First-principles data

amorphous Si3N4 with 4.3 NH2 and 4.3 NH per 100 Å² of surface, reaction N-H* + Hf(NO3)4 → N-Hf(NO3)3* + HNO3 at a full inhibitor layer of acetic acid (bound by AcOH + NH2* → C2H3O2* + NH3; 4.3 per nm²), 1.16 nm² cell, gas at 10 Pa by transition-state theory on r2SCAN+rVV10 (remark: not checked against measurements; from a constrained structure, not a true saddle; its edge-sharing tetrahedra may be unusually reactive; one patch of a glass that a learned potential made; the slab has a lower form; with estimated vibrations) => Arrhenius activation energy referenced to the adsorbed state at 250 °C 1.69 eV, log10(ν / s⁻¹) of the reaction out of the adsorbed state at 250 °C 13.1, log k (base 10, k in s⁻¹) for the surface reaction from the adsorbed state at 250 °C -3.2, common logarithm of the rate coefficient for the reverse process (per second) at 250 °C 12.4, log10 of the reaction probability per surface collision at 250 °C -11.5
amorphous SiO2 with 4.1 OH per 100 Å² of surface, reaction C8H11O2Si* + H2 → C8H12O2Si + H* at a full inhibitor layer of trimethoxy(phenyl)silane (bound by SiPh(OMe)3 + H* → SiC8H11O2* + CH4O; 2.1 per nm²), 1.45 nm² cell, gas at 10 Pa by transition-state theory on rev-vdW-DF2//r2SCAN+rVV10 (remark: r2SCAN+rVV10 missed its lab check on layers' densities and losses; one patch of a glass that a learned potential made; the slab has a lower form) => Arrhenius activation energy referenced to the adsorbed state at 250 °C 2.50 eV, log k (base 10, k in s⁻¹) for the surface reaction from the adsorbed state at 250 °C -15.0, common logarithm of the rate coefficient for the reverse process (per second) at 250 °C -0.1, log10 of the reaction probability per surface collision at 250 °C -27.4
amorphous TiO2 with 4.1 OH per nm², reaction [C2H3O2]* + Hf(NMe2)4 → NMe2* + [C2H3O2]Hf(NMe2)3* (Hf(NMe2)4 = tetrakis(dimethylamido)hafnium) at a full inhibitor layer of acetic acid (bound by AcOH + OH* → C2H3O2* + H2O; 4.1 per nm²), 1.46 nm² cell, gas at 10 Pa by transition-state theory on optB88-vdW//r2SCAN+rVV10 (remark: not checked against measurements; a higher saddle may lie on the way; an unconfirmed saddle; one patch of a glass that a learned potential made; with estimated vibrations) => Arrhenius activation energy referenced to the adsorbed state at 250 °C 0.73 eV, log k (base 10, k in s⁻¹) for the surface reaction from the adsorbed state at 250 °C 6.1, log10 of the gross forward rate per site in s⁻¹ at 250 °C, not corrected for the reverse reaction -1.1
TiN(111), with a full layer of F in the places of the next N, reaction F* + SiMe3(NMe2) → NMe2* + SiMe3F (SiMe3(NMe2) = (dimethylamino)trimethylsilane), 0.93 nm² cell, gas at 10 Pa by transition-state theory on rev-vdW-DF2//r2SCAN+rVV10 (remark: this method missed its lab check on sticking probabilities; a higher saddle may lie on the way; a structure isn't fully relaxed) => Arrhenius activation energy referenced to the adsorbed state at 250 °C 3.10 eV, log k (base 10, k in s⁻¹) for the surface reaction from the adsorbed state at 250 °C -21.1, log10 of the reaction probability per surface collision at 250 °C -34.8